Calculated properties

| crystal | symmetry | case | functional | remark | result |
|---|---|---|---|---|---|
| ordered Si0.5Ge0.5 | P3m1 | ε_[0001] = +1%, uniaxial | Tersoff (force field) | - | lowest optical phonon frequency at Γ (imaginary shown as negative) 105.0 1/cm |
| Ta5CrC3Si3 | Cm | - | PBEsol | - | density 11.41 g/cc; average nearest-neighbor distance 2.225 angstrom; unit cell dimension a 17.30 angstrom; lattice parameter b 3.107 angstrom; c-axis length 5.843 angstrom; β (conventional cell) 93.61 deg |
| Sc4GeAlC2 | P-6m2 | - | SevenNet-l3i5 (machine-learned potential) | - | formation energy from the elements -0.58 eV/atom |
| iron lead tantalum oxide (FePb2TaO6) | Pmma | - | PBEsol | not the ground state | formation energy from the elements -1.76 eV/atom |
| rubidium thallium chromium fluoride (RbTlCrF6) | Imma | - | PBE+U | - | V/N 17.6 Å³ per atom |
| tantalum niobium molybdenum carbide (Ta4NbMo3C4) | Pm | - | LDA | - | D(E) averaged from about 0.4 eV below to about 0.4 eV above E_F 0.407 states/eV per atom |
| Hf2N2IBr | - | two-dimensional crystal | PBEsol | doubtful | valence band maximum below the vacuum level 5.30 eV |
| WGeSi | I4mm | [100], [001] shear strain component = +3.38% | PBEsol | - | D(E) averaged from about 0.2 eV below to about 0.2 eV above E_F 0.171 states/eV per atom; mean Fermi speed 4.936 10⁵ m/s; energy relative to the unstrained structure 9.264 meV atom⁻¹; shearing stress 6.179 GPa |